Simulation summary

Nb on Ni's site in amorphous Ni55W45, mean over sites by r2SCAN (remark: a learned potential made the glass) => Bader charge of Nb 0.97 e, Bader volume of Nb 12.8 Å³, magnetic moment of Nb 0 μB, distance from Nb to its nearest atom 2.43 Å
bixbyite indium oxide (space group Ia3̄, cubic), mercury-for-indium substitution, charge 0, spin 1/2, on the In site with 6 O at a mean 2.19 Å, about C2 symmetry, nucleus: In with 6 O at 2.11 to 2.22 Å, 4.17 Å from the atom with the most spin, mean of 2 alike by HSE06 (remark: the isotropic part lacks core polarization) => principal ¹¹⁵In hyperfine value (smallest in size) -23.1 MHz, principal ¹¹⁵In hyperfine value (middle in size) -23.7 MHz, principal ¹¹⁵In hyperfine value (largest in size) -24.9 MHz
perovskite cell of 8 SrZrO₃ units with 2 of its zirconium atoms replaced by hafnium, single quasirandom supercell, lattice fixed at its zero-stress parameters, P21/m phase, a ≤ b ≤ c in pseudocubic notation, single-domain state at 0 K by LDA (remark: the same calculation in r2SCAN+rVV10 missed its lab check) => lowest principal static permittivity 29.4, middle principal static permittivity 31.8, highest principal static permittivity 33.3
HBr adsorbed on TiN(111), with a full layer of F in the places of the next N, coverage 1.08 per nm², intact by rev-vdW-DF2 (remark: not checked against measurements; an idealized termination) => adsorption energy (negative if bound) -0.13 eV
hexagonal palladium silicide (space group P6̄2m, hexagonal), dissolved Ni, chemical potentials bounded by the elemental phases or spontaneous vacancy formation, competing compounds not considered by optB86b-vdW on r²SCAN geometries (remark: the same calculation in r2SCAN missed its lab check) => equilibrium activation energy of diffusion by Pd vacancies, from its most stable site (Pd-rich) 2.92 eV, equilibrium activation energy of diffusion by Pd vacancies, from its most stable site (Si-rich) 1.77 eV
chlorinated rutile TiO2(110), with 2.6 terminal Cl and 2.6 bridging Cl per nm², etch step *TiCl2 + HCl(g) → *TiCl2-Cl + H (on 1 O), where Cl is shared with Ti (HCl splitting its H-Cl bond), at a site where one Ti atom starts bonded to O at 1.83, O at 1.84, O at 1.96, O at 2.01, Cl at 2.47, Cl at 2.50 Å, 1.15 nm² cell by rev-vdW-DF2//r²SCAN+rVV10 (remark: not checked against measurements; a higher saddle may lie on the way; includes the strain of a crowded layer; other bonds change too; sensitive to the slab's thickness; the product isn't quite the equation's; the saddle covers only a later part of the step; the saddle covers only part of the step) => reverse barrier 0.75 eV
3C-SiC:O (F-43m, [O] = 1.5×10²¹ cm⁻³, 3.12% of Si sites), non-SOC calculation, ordered array of charge-neutral dopants, local symmetry C2v, undoped lattice constants from r2SCAN by r2SCAN (remark: not checked against measurements) => computed mean energy of the minority-spin impurity band in the gap (above the valence band edge) 1.66 eV, computed bottom of the minority-spin impurity band in the gap (above the valence band edge) 1.39 eV, computed top of the minority-spin impurity band in the gap (above the valence band edge) 1.78 eV, filling of the minority-spin impurity band in the gap 0.0 %, share on O of the minority-spin impurity band in the gap 9 %, share on O's neighbors of the minority-spin impurity band in the gap 44 %
luzonite-type AlGa₃As₄, interstitial chromium atom, ordered phase of the alloy, optimal growth conditions for incorporation, Cr chemical potential -0.07 eV relative to its elemental reference by r²SCAN with HSE06 band edges (remark: a lower state may be missing; an unsure finite-size correction; not checked against measurements) => formation energy with Fermi level at valence band top (charge +3) 1.61 eV
α-cristobalite SiO₂(101) with a single-silanol surface concentration of 4.9 × 10¹⁴ cm⁻², reaction O-ZrI3* + H2O → O-ZrI2(OH)* + HI (co-reactant's ligand exchange; following O-H* + ZrI4 → O-ZrI3* + HI; the grafted Zr is bonded to one O and one OH of the surface), periodic cell with a 1.63 nm² cross section by r²SCAN+rVV10 => computed gap of the thin slab with its surface states (before the step) 3.01 eV, computed gap of the thin slab with its surface states (at the transition state) 3.01 eV, computed gap of the thin slab with its surface states (after the step, with any gaseous product gone) 3.41 eV
tetragonal rutile tin dioxide, ruthenium-for-tin substitution, charge +1, spin 3/2, about D2h symmetry, nucleus: O with 3 Sn at 2.06 to 2.07 Å, 4.25 Å from the atom with the most spin, mean of 8 alike by HSE06 => isotropic ¹⁷O hyperfine coupling a -0.33 MHz, axial ¹⁷O hyperfine coupling b (A∥ = a + 2b) -0.29 MHz, quadrupole coupling eQVzz/h of ¹⁷O 6.66 MHz, field-gradient asymmetry η 0.16, net spin on the atom (in its Voronoi cell) 0.003 electrons, net p spin on the atom (in its PAW sphere) 0.003 electrons
the aqueous cleavage of the Si-Si bond of Si(OH)2-Si on an edge of a ten-atom cage cut from silicon and capped with H, as on a (100) face (a cluster model of silicon) by NH2O⁻, 3 further explicit waters, etchant at 1 mol/L, associative path by LC-ωPBE-D3(BJ)/SMD//B3LYP-D4 (remark: this method missed its lab check) => Gibbs energy of the reactant complex relative to the separated reactants (25 °C) -28.1 kJ/mol, Gibbs energy of the first transition state relative to the separated reactants (Si-O forms, 25 °C) 20.6 kJ/mol, Gibbs energy of the first intermediate relative to the separated reactants (adduct, 25 °C) 0.6 kJ/mol, Gibbs energy of the second intermediate relative to the separated reactants (with the bond broken and a new group on the center, 25 °C) -16.4 kJ/mol, Gibbs energy of the third transition state relative to the separated reactants (H transfer, 25 °C) 6.9 kJ/mol, Gibbs energy of the product complex relative to the separated reactants (25 °C) -84.6 kJ/mol
MnCl2(10-14), reaction Mn* + CH3CN(g) → Mn(CH3CN)* at a top Mn atom (originally bonded to 5 Cl), 1.58 nm² cell by HSE06-D3(BJ)//r²SCAN+rVV10 (remark: not checked against measurements) => reaction energy of the ligand's uptake -0.83 eV
aqueous reaction Y(OH)₂(H₂O)-OSi(OH)₃ + F⁻ (Y–O cleavage, Y silicate cluster model), plus 3 explicit H2O, etchant conc. 1 M, route beginning with attachment of the incoming group to the metal by r²SCAN-D4/SMD//B3LYP-D4 (remark: this method missed its lab check; includes the metal's uptake of water; the metal may hold too few waters; forms with a further bridge, which can be much lower, were left out) => Gibbs energy of the first transition state relative to the separated reactants (Y-F forms, 25 °C) -22.8 kJ/mol, Gibbs energy of the intermediate relative to the separated reactants (with the bond whole and a new group other than water on the metal, 25 °C) -58.7 kJ/mol, Gibbs energy of the second transition state relative to the separated reactants (Y-O breaks, 25 °C) -30.6 kJ/mol, Gibbs energy of the product complex relative to the separated reactants (25 °C) -53.0 kJ/mol
gallium zinc oxide (amorphous, 2 Ga per 1 Zn), Ga atom (bonded to 4 O; 3.51 Å from the defect) at an O vacancy (charge 0; the missing O was bonded to 2 Ga and 1 Zn; nearest metals Ga at 1.7 Å, Zn at 1.7 Å, Ga at 2.4 Å, Ga at 3.2 Å and Ga at 3.5 Å) by r2SCAN (remark: such values missed their lab check; a learned potential made the glass) => quadrupole coupling C_Q of ⁷¹Ga 25.9 MHz, field-gradient asymmetry η 0.46
germanium, interstitial fluorine atom next to substitutional sulfur, at the experimental lattice parameters, charge state +1 by r2SCAN => Bader charge of Ge (one atom 6.1 Å from the defect's centre) 0.00 e
pristine InP(110) surface, etch step CCl4(g) → CCl3 (near the surface, with no covalent bond to it) + Cl (on 1 In) (CCl4 breaking its C-Cl bond), lateral cell area of 1.47 nm² by r²SCAN+rVV10 => zero-point correction to the activation barrier (from the adsorbed state) -0.03 eV, zero-point correction to the transition-state energy (relative to the separated reactants) -0.01 eV, zero-point correction to the adsorption energy before reaction 0.01 eV, zero-point correction to the reaction energy (from the separated reactants to the product) -0.02 eV